First-principles data

Crystal; Space group; System; Theory; Remark; Result
C54 TiSi2; Fddd; (001) surface, 8.5 Å film; AM05; doubtful: it includes the strain energy of another functional's geometry; surface energy per unit area 2.23 J/m²
monoclinic WMoSi₄; C2/m, #12; (100) slab, 7.9 Å film; optB88-vdW; -; average DOS within approximately ±0.2 eV of the Fermi level 0.506 states/eV per atom
LaYO3; P-3m1; (11-20) surface, 7.5 Å film; GGA-PBE; doubtful: it includes the strain energy of another functional's geometry; surface energy per unit area 1.12 J/m²
monoclinic dicalcium germanate (Ca₂GeO₄); P2₁/c, #14; -; SevenNet-l3i5 (machine-learned potential); -; E_f -2.55 eV atom⁻¹